First-principles data

ωB97M-V//ωB97X-D3(BJ) run on gas-phase dissociative ionization e⁻ + Ti(OtBu)3 → Ti(OtBu)2 + OtBu⁺ (rearranged) + 2 e⁻ (remark: not checked against measurements) finished: thermochemical onset at 0 K = 10.55 eV
r²SCAN+rVV10 run on pseudomorphic Al on Mo(110) (remark: this method missed its lab check on wetting) finished: per-atom energy of deposited monolayer 1 relative to the unstrained bulk metal (negative if the film wets the substrate) = -0.87 eV, energy per atom to add ML 2, referenced to strain-free bulk metal = -0.17 eV, energy per atom to add ML 3, referenced to strain-free bulk metal = 0.06 eV, change in surface free energy from the first ML at 0 K, with the metal chemical potential set to the bulk metal = -1.99 J/m², mean adatom binding energy in the first ML, gas-phase atom reference (positive = bound) = 4.61 eV, ΔE_bury per atom (first ML beneath one substrate layer) = 0.82 eV
r2SCAN meta-GGA run on Gd-doped antipolar orthorhombic Pbca ZrO2 with 6.25% Gd on the cation sites and 1.56% charge-compensating O vacancies on the O sites, lattice-matched to the polar phase's (001) plane under +3% biaxial strain, own minimum-energy orientation, cation disorder from a single Zr30Gd2O63 SQS (remark: not checked against measurements) finished: shortest cell edge in the pseudocubic setting = 4.949 Å, intermediate pseudo-cubic cell parameter = 5.252 Å, longest pseudocubic lattice parameter = 5.451 Å
RPBE//rev-vdW-DF2 run on the reaction cyclo[C(CH2CH3)(SiH)CHCHCHCH]* → (EtCp)* + SiH* on Si-terminated CoSi2(111) (remark: not checked against measurements) finished: energy of reaction with all species adsorbed separately = -0.14 eV